{"formula": "fluorinated monoclinic HfO2(-111) surface (18.3 F/nm²)", "case": "surface F atom (bonded to 2 Hf; 0.3 Å below the adsorbate-free surface's top heavy atom; one of 2 alike) beside intact adsorbed TaCl5, coverage 0.76 per nm²", "xc": "r2SCAN+rVV10", "remark": "the surface is metastable, as it has a lower form; partly dissociated, with a bond stretched by over 18%; a bond of the surface opens", "shortest F–Hf bond length [Å]": 1.98, "largest bonded F–Hf distance [Å]": 2.40}